Computed values

amorphous SiO2 surface bearing 4.1 OH groups per nm², reaction O-H* + O-SnCl3* → (O)2SnCl2* + HCl (later ligand exchange; following O-H* + SnCl4 → O-SnCl3* + HCl; the grafted Sn is bonded to one O and one OH of the surface), lateral cell area of 1.45 nm² by rev-vdW-DF2//r2SCAN+rVV10 (remark: r2SCAN+rVV10 missed its lab check on barriers; one patch of a glass that a learned potential made) → activation barrier 0.83 eV, reverse barrier (from the adsorbed products) 0.38 eV, overall barrier (largest rise from any state to a later one, desorption included) 0.83 eV